Calculated properties

| compound | symmetry | theory | lowest optical-branch frequency at the BZ center (negative for an imaginary mode) [cm^-1] |
|---|---|---|---|
| L10 VIr | P4/mmm | PET-OMat-S (machine-learned potential) | 162.2 |
| PtGeSi | F-43m | PBEsol | 89.43 |